Calculated properties

(010) PdNi₃Si₄ surface (P2₁/m), 6.8 Å thick
functional: r2SCAN
electron work function: 4.7 eV

(110) fcc Ca surface, 7.8 Å thick
functional: PBE
average nearest-neighbor distance: 3.789 angstrom
vertical distance between the film's topmost and bottommost nuclei: 5.705 angstrom
closest atom–atom distance: 3.789 angstrom